First-principles data

Pb₂SnO₃ (space group P2₁/m, monoclinic), under uniaxial strain of -2.4% in the [100] direction by rev-vdW-DF2 -> unit-cell edge length a 4.875 Å, b lattice parameter 3.965 Å, lattice parameter c 11.98 Å, theoretical density 8.336 g cm⁻³, mean nearest-neighbour (NN) spacing 2.266 Å, d_min(Pb–first shell) 2.330 Å
In2GaAl2P5 (space group Cm), -1% biaxial strain in the (010) plane by GGA-PBE -> unit-cell edge length a 13.17 Å, b lattice parameter 4.041 Å, lattice parameter c 9.744 Å, theoretical density 3.734 g cm⁻³, mean nearest-neighbour (NN) spacing 2.406 Å, d_min(P–first shell) 2.363 Å
BaSrW2O8 (space group I-4) by GGA-PBEsol -> unit-cell edge length a 5.522 Å, lattice parameter c 12.20 Å, theoretical density 6.435 g cm⁻³, mean nearest-neighbour (NN) spacing 1.936 Å, d_min(O–first shell) 1.794 Å, maximum first-shell bond length around oxygen 1.796 Å
Ce₂SnS₅ (space group Pbam, orthorhombic), -0.5% (100) biaxial strain by LDA -> unit-cell edge length a 7.491 Å, b lattice parameter 10.91 Å, lattice parameter c 3.942 Å, theoretical density 5.763 g cm⁻³, mean nearest-neighbour (NN) spacing 2.637 Å, d_min(S–first shell) 2.557 Å
Ba2SrSn3O9 (space group P4/mmm), -3% biaxial strain in the (001) plane by GGA-PBEsol -> unit-cell edge length a 3.981 Å, lattice parameter c 12.55 Å, theoretical density 7.201 g cm⁻³, mean nearest-neighbour (NN) spacing 2.176 Å, d_min(Ba–first shell) 2.815 Å, maximum first-shell bond length around barium 2.916 Å
double perovskite Gd₂ZnTiO₆ by PBE+U -> unit-cell edge length a 5.405 Å, b lattice parameter 5.726 Å, lattice parameter c 9.429 Å, cell angle beta (conventional cell) 124.5 deg
Fe₂SnBi₃O₈ (space group Ama2, orthorhombic) by PBE+U -> unit-cell edge length a 6.278 Å, b lattice parameter 12.18 Å, lattice parameter c 12.25 Å
CuCo₂InO₄ (space group C2/m, monoclinic), +1% (001) biaxial strain by GGA-PBEsol -> unit-cell edge length a 12.48 Å, b lattice parameter 2.871 Å, lattice parameter c 4.842 Å, theoretical density 6.956 g cm⁻³, mean nearest-neighbour (NN) spacing 1.949 Å, d_min(Cu–first shell) 2.072 Å